Computed values

Task: estimate the r2SCAN+rVV10//rev-vdW-DF2 result for the cleavage of CH₃CH₂I* into CH₃CHI* and H* on the (111) face of iridium predosed with 2.5 Me-amd per square nanometre (1.61 nm² cell, Me-amd: N,N'-dimethylacetamidinate) (remark: the same calculation in rev-vdW-DF2 missed its lab check on clean surfaces' barriers).
Answer: reaction barrier measured from the adsorbed reactant 0.92 eV and activation barrier for the back reaction starting from separately adsorbed products 1.50 eV